DFT results

Crystal; Space group; Functional; Remark; Magnetization M [μB/atom]
tetragonal Sr₂PbTeSe₂; I4/mmm; r²SCAN+rVV10; -; 0.00
triclinic Ge₂TcO₆; P1; DFT-r2SCAN; -; 0.00
orthorhombic BNO₄; P2₁2₁2₁; r²SCAN+rVV10; -; 0.00
trigonal ThC; P3̄m1; DFT-r2SCAN; -; 0.00
Ti4CoIr; Pmn21; DFT-r2SCAN; -; 0.00
delafossite CuRhO2; R-3m; r²SCAN+rVV10; -; 0.00
rhombohedral MnTiTe₂; R3̄m; r²SCAN+rVV10; -; 0.00
TiRu2P3; R-3m; r²SCAN+rVV10; -; 0.00
trigonal Sn₃Se₅; P3̄m1; r²SCAN+rVV10; -; 0.00
triclinic NiFeHfO₅; P1̄; r²SCAN+U; the magnetic order is undecided; 0.50
cubic Zr₁₅N₁₆; Im3̄m; DFT-r2SCAN; -; 0.00
CaCuZnMnSe4; P3m1; DFT-r2SCAN; the magnetic order is undecided; 0.00